optB88-vdW on rev-vdW-DF2 geometries predicts that an ordered monolayer of the amine C18H39N (R-NH2 → RNH2*, R = octadecyl) on clean Cu2O(111) (areal density 3.23 nm⁻², 1-molecule supercell) (remark: not checked against measurements; a non-stoichiometric surface may be more stable; includes a rearrangement of the surface) has a reaction energy per molecule (from the uncoated surface and the gas, negative if favourable) of -3.65 eV.